DFT results

1. Al3PAsSb in P3m1: hybrid DFT (HSE06) theoretical direct band gap 1.269 eV
2. Hg2Zn5S7 in I-4m2: r²SCAN+D4+SOC theoretical direct band gap 1.150 eV